We ran BEEF-vdW on Li4ZnPF3 [Cmcm] (compare: mixture) (remark: relaxed again to a b axis 13% longer than its try's) and found that its BEEF-vdW formation energy is -2.165 eV/atom, its standard deviation σ_BEEF of the formation energy E_f is 0.172 eV/atom, its uncertainty in the energy above the competing-phase mixture is 16 meV atom⁻¹ and its ensemble fraction with E < E(competing-phase mixture) is 0.0 %. We ran BEEF-vdW on AlCo2Ge2 [#164] (compare: unasked) and found that its BEEF-vdW formation energy is -0.222 eV/atom and its standard deviation σ_BEEF of the formation energy E_f is 0.081 eV/atom. When Ca2InS3 [#139] (compare: mixture) is calculated with BEEF-vdW, the BEEF-vdW formation energy is -1.627 eV/atom, the standard deviation σ_BEEF of the formation energy E_f is 0.193 eV/atom, the uncertainty in the energy above the competing-phase mixture is 13 meV atom⁻¹ and the ensemble fraction with E < E(competing-phase mixture) is 0.0 %. We ran BEEF-vdW on InMgN [#129] (compare: unasked) and found that its BEEF-vdW formation energy is -0.340 eV/atom and its standard deviation σ_BEEF of the formation energy E_f is 0.208 eV/atom. We ran BEEF-vdW on AuK3Li2 [#129] (compare: mixture) and found that its BEEF-vdW formation energy is -0.173 eV/atom, its standard deviation σ_BEEF of the formation energy E_f is 0.071 eV/atom, its uncertainty in the energy above the competing-phase mixture is 11 meV atom⁻¹ and its ensemble fraction with E < E(competing-phase mixture) is 0.0 %.